Calculated properties

α-Al2O3 in R-3c, Fe on Al's site, charge +1, 2 unpaired electrons by r²SCAN -> distance between Fe and its nearest O neighbour 1.85 Å, Fe–O stretching force constant for the nearest O atom 8.7 eV/Å², distance between Fe and its 2nd closest neighboring O atom 1.87 Å, Fe–O stretching force constant for the 2nd nearest O atom 6.8 eV/Å², 3rd shortest Fe–O interatomic distance 1.88 Å, spring constant for stretching between iron and the 3rd closest oxygen atom 8.9 eV/Å²
aqueous conversion of [In(C6H18N4)(H2O)2]³⁺ (octahedral, singlet, ligand bound by 4 amine N) to [In(C6H18N4)(H2O)3]³⁺ (capped trigonal prismatic, singlet, ligand bound by 4 amine N), balanced by liquid water; ligand, in any protonation state: triethylenetetramine by ωB97M-V/SMD//B3LYP-D4 with 12 explicit outer waters and a learned potential's vibrations (remark: not checked against measurements; unsure by about 10 kJ/mol) -> standard Gibbs energy change at 25 °C 20.0 kJ/mol
threefold-coordinated C adatom in a hollow site, bonded to three Si and carrying a dangling bond, near SiO2 on the polar faces of 4H-SiC (model 3), 0.5 Å into the amorphous SiO2 from interface 1, the Si face, (0001), of 4H-SiC against SiO2, total charge 0, reaction: C• + H2 → C-H + H by LC-ωPBE + transition-state theory with a kT/h prefactor (remark: one path at one site in one model; the products have a lower arrangement; the same calculation in HSE06 missed its lab check) -> log10(k_reverse [s⁻¹]) at 125 °C, incl. ZPE 6.1, log10(k_reverse [s⁻¹]) at 400 °C, incl. ZPE 9.1
the reaction Hf(MeCp)2(NH3)* → Hf(MeCp)2(NH2)* + H* on Hf/N-terminated HfN(100) by optB88-vdW//rev-vdW-DF2 (remark: this method puts whole depositions too far uphill) -> energy of reaction with all species adsorbed separately -2.16 eV